DFT results

At the r2SCAN level, an H atom (neighbours Zn at 1.81 Å (which has 4 O), Zn at 1.88 Å (4 O); nearest O at 2.45 and 2.47 Å) with the most spin in its sphere at interstitial H (charge 0; as H on metal; nearest metals Zn at 1.8 Å, Zn at 1.9 Å, In at 2.5 Å, Ga at 2.8 Å and Zn at 3.4 Å) in amorphous phase of InGaZnO₄ (3 K/ps quench) (remark: a learned potential made the glass; the structure isn't a minimum in HSE06; this form is never the stable one in HSE06) shows a local s spin magnetization inside the PAW sphere of 0.214 electrons.